{"compound": "amorphous InGaZnO₄ quenched at 270 K/ps", "system": "O atom (bonded to 1 In, 1 Ga and 1 Zn; 2.75 Å from the defect) at interstitial H (charge -1; as H on metal; nearest metals Ga at 1.5 Å, Zn at 2.5 Å, In at 2.6 Å, Zn at 2.9 Å and In at 3.3 Å)", "method": "HSE06 on r2SCAN geometries", "remark": "such values missed their lab check; a learned potential made the glass; usually not the lowest form at this charge", "quadrupole coupling C_Q of ¹⁷O [MHz]": -6.06}
{"compound": "TiF₄ + CH₃ → TiF₃ + CH₃F (abstraction, gas phase)", "method": "transition-state theory with Eckart tunneling on r2SCAN-D4//ωB97X-D3(BJ)", "remark": "not checked against measurements", "log10 of the rate constant in cm³ molecule⁻¹ s⁻¹ (100 °C, high-pressure limit)": -27.2, "log10 of the rate constant in cm³ molecule⁻¹ s⁻¹ (200 °C, high-pressure limit)": -23.4, "log10 of the rate constant in cm³ molecule⁻¹ s⁻¹ (300 °C, high-pressure limit)": -21.2, "log10 of the rate constant in cm³ molecule⁻¹ s⁻¹ (400 °C, high-pressure limit)": -19.7}
{"compound": "gas-phase oxidative addition Ru(dmbd)(CO)2 + SiH2Cl2 → RuH(SiHCl2)(dmbd)(CO)2", "system": "dmbd: 2,3-dimethylbutadiene", "method": "ωB97X-D3(BJ)", "Hirshfeld charge on the Ru in the first reactant [e]": 0.30, "Si-H distance (reacting bond in the second reactant) [Å]": 1.47, "Si-H Mayer bond order (reacting bond in the second reactant)": 0.94, "Hirshfeld charge on the Si in the second reactant [e]": 0.35}
{"compound": "gas-phase reaction Ga(OiPr) → Ga(OH) + propene", "method": "PBE0-D3(BJ)", "magnitude of the transition state's imaginary frequency [cm-1]": 1940, "C-H distance in the transition state (breaking bond) [Å]": 1.351, "O-C distance in the transition state (breaking bond) [Å]": 1.948, "O-H distance in the transition state (forming bond) [Å]": 1.300}
{"compound": "non-crystalline HfSiO₄", "system": "reaction Si-O + H2 → Si-H + H-O of one molecule with one Si-O bond, one representative site, d(Si–O) = 1.62 Å, ∠Si–O–Si = 133°, attacked Si bound to 4 O, leaving O to 2 Si", "method": "r2SCAN+rVV10", "remark": "barely checked against measurements; a learned potential made the glass; probably about 0.2 eV too low, to judge by coupled cluster on molecules; the search is unsure in glasses with a metal", "transition-state energy (relative to the free gas and the empty glass) [eV]": 2.56, "activation barrier (from the molecule's lowest state beside the bond) [eV]": 2.64}
{"compound": "Al₂O₃ (amorphous, 7.2 surface OH per nm²)", "system": "I atom (in a molecule with no bond to the surface; accepting 2 H bonds from O) of intact adsorbed SiH2I2, coverage 0.90 × 10¹⁴ cm⁻²", "method": "r2SCAN+rVV10", "remark": "one small patch, and a learned potential made the glass; the surface is metastable, as it has a lower form; partly dissociated, with a bond stretched by over 18%; a bond of the surface opens", "shortest hydrogen-bond length from H to its acceptor (accepted from O) [Å]": 2.51, "height above the adsorbate-free surface's top heavy atom [Å]": 0.6}
{"compound": "an antiparallel bilayer of HfSe2 in AbC CbA stacking", "system": "under a vertical pressure of 1 GPa, sites lettered from the bottom, anions in capitals", "method": "HSE06-D3(BJ) on r2SCAN+rVV10 geometries", "remark": "not checked against measurements; sensitive to the layer spacing, which this method didn't relax", "energy (enthalpy) relative to AbC AcB stacking [meV per unit cell]": 151.07}
{"compound": "gas-phase protolysis Pt(CH3)2(cod) + HCOOH → Pt(HCOO)(CH3)(cod) + CH4", "system": "cod: 1,5-cyclooctadiene", "method": "PW6B95-D3(BJ)//ωB97X-D3(BJ)", "remark": "the same calculation in ωB97M-V missed its lab check on activation energies", "activation enthalpy at 298 K (from separated reactants, singlet path) [kJ/mol]": 74.2}
{"compound": "diamond cubic Si", "space_group": "Fd3̄m, No. 227", "system": "substitutional arsenic complexed with a native silicon interstitial, global-minimum configuration found for each charge state", "method": "DFT-r2SCAN", "remark": "the pair may not be bound", "lowest principal value of the elastic dipole (positive if it expands the crystal) (charge +3, Fermi level at the valence band top) [eV]": 8.6, "middle principal value of the elastic dipole (positive if it expands the crystal) (charge +3, Fermi level at the valence band top) [eV]": 9.6, "highest principal value of the elastic dipole (positive if it expands the crystal) (charge +3, Fermi level at the valence band top) [eV]": 10.3}
{"compound": "cubic Au", "space_group": "Fm3̄m, No. 225", "system": "interstitial hydrogen", "method": "LAK + defect scattering theory", "residual resistivity in the dilute limit [μΩ cm per at.%]": 1.81}
{"compound": "antipolar orthorhombic Pbca Hf₀.₅Zr₀.₅O₂ with a chromium cation fraction of 6.25% and a compensating oxygen-vacancy concentration of 1.56% of O sites", "system": "no applied stress, one SQS realization with cell contents Hf₁₅Zr₁₅Cr₂O₆₃", "method": "r2SCAN+rVV10", "remark": "not checked against measurements", "energy relative to the polar Pca21 phase [meV per formula unit]": -10.1}
{"compound": "reaction AlS(g) → Al(g) + S(g)", "method": "r2SCAN-D4//ωB97X-D3(BJ)", "remark": "not checked against measurements", "bond dissociation energy at 0 K [eV]": 4.40}
{"compound": "interstitial H in amorphous In-Ga-Zn-O with an In:Ga:Zn atomic ratio of 2:1:3", "system": "site mean, EF set to the CBM, μ = ½E(H₂)", "method": "DFT-r2SCAN", "remark": "a learned potential made the glass; not checked against measurements", "formation energy (charge +1) [eV]": -0.95, "formation energy (charge -1, counting only the hydride at -1) [eV]": 1.34}
{"compound": "bixbyite In₂O₃", "space_group": "Ia3̄, No. 206", "system": "carbon atom occupying an oxygen lattice site complexed with an oxygen monovacancy, charge 0, C1 symmetry, further mode above the host's phonon bands: the only one, largest on a C with 4 In as neighbours", "method": "DFT-r2SCAN", "remark": "the defect has a further local mode, which wasn't calculated", "harmonic wavenumber [cm-1]": 652}
{"compound": "polar o-HfO₂ co-doped with cation-site Al (12.5%) and anion-site F (6.25%)", "system": "fully relaxed, one Hf₂₈Al₄O₆₀F₄ SQS, uniform switching through the tetragonal P4_2/nmc structure", "method": "DFT (LDA)", "remark": "the same calculation in r2SCAN+rVV10 missed its lab check; a more distorted form of the stress-free polar phase is lower; the tetragonal structure is distorted; real films switch at far lower fields", "intrinsic coercive field from the path's steepest slope (forward) [MV/cm]": 11.8, "intrinsic coercive field from the path's steepest slope (backward) [MV/cm]": 10.1}
{"compound": "reaction Al(N(CH3)2)(iPr-amd)* → Al(iPr-amd)* + N(CH3)2* on Al-terminated θ-CuAl2(001)", "system": "iPr-amd: N,N'-diisopropylacetamidinate", "method": "rev-vdW-DF2", "Al-N distance in the transition state (breaking bond) [Å]": 3.21, "magnitude of the transition state's imaginary frequency (rigid slab) [cm-1]": 83, "net Bader charge on the adsorbate in the transition state [e]": -0.76, "zero-point correction to the forward barrier [eV]": -0.09}